Simulation summary

1. solution-phase reaction H₂O₂ + GaCl₂(AsH₂)(H₂O) → H₂O + GaCl₂(OAsH₂)(H₂O) (solvent: water), un-ionized molecules at 1 M in pure water, without explicit solvation: ωB97M-V/SMD//B3LYP-D4 (remark: checked against only a few measurements) Gibbs energy of reaction at 25 °C -313.2 kJ/mol, electronic energy of reaction -322.6 kJ/mol
2. reaction Si(NH₂)₃(N(CH₃)(SiH₃)) + H₂O = SiH₃(NHCH₃) + Si(OH)(NH₂)₃ (aqueous, as written), un-ionized molecules at 1 M in pure water, without explicit solvation: ωB97M-V/SMD//B3LYP-D4 (remark: checked against only a few measurements) Gibbs energy of reaction at 25 °C -48.8 kJ/mol, electronic energy of reaction -32.1 kJ/mol
3. solution-phase reaction HF + SiF₃(CH₂SiH₃) → SiH₃(CH₃) + SiF₄ (solvent: water), un-ionized molecules at 1 M in pure water, without explicit solvation: r2SCAN-D4/SMD//B3LYP-D4 (remark: checked against only a few measurements; the continuum hydrates HF too weakly) Gibbs energy of reaction at 25 °C -101.4 kJ/mol
4. the aqueous reaction H2SO4 + Si(OH)(NHSiH3)3 → SiH3(NH2) + Si(OH)(NHSiH3)2(OS(O)2(OH)), undissociated molecules at 1 mol/L in pure water, no explicit solvent: ωB97M-V/C-PCM//B3LYP-D4 (remark: checked against only a few measurements) Gibbs energy of reaction at 25 °C -48.5 kJ/mol